Computed values

formula	space group	case	functional	result
CdAl2O4	#148	wavelength: 213, thickness: 1000, diameter: 30, bias: 2, gap: HSE06, bands: semilocal	HSE06, with r²SCAN's spin-orbit correction	calculated photodiode band gap 4.49 eV
Cu3Fe4AuO8	R-3m	temperature: 300, grain: 50	Boltzmann equation in r²SCAN+U	r2SCAN+U BTE mode-averaged phonon linewidth normalized by frequency at 300 K 1.96 %
MgZn3O4	Pm-3m	temperature: 300	Boltzmann equation in the hybrid HSE06	HSE06-BTE ⟨κ_l⟩ at 300 K 12.43 W m⁻¹ K⁻¹; HSE06-BTE phonon thermal conductivity at 300 K, minimised over all directions 12.43 W m⁻¹ K⁻¹; ratio of largest to smallest principal lattice thermal conductivity at 300 K from the phonon Boltzmann equation at the HSE06 level 1.00; avg. phonon linewidth/frequency (300 K, BTE, HSE06) 4.20 %; HSE06 BTE fraction of phonon thermal conductivity arising from intermode tunneling at 300 K 5.00 %
CdMnVO5	Pbam	-	r2SCAN	maximum local moment m_max 3.07 μ_B; volume magnetization μ_0M 0.00 T; energy gain of the FM state over the most stable alternative spin configuration -86 meV per magnetic atom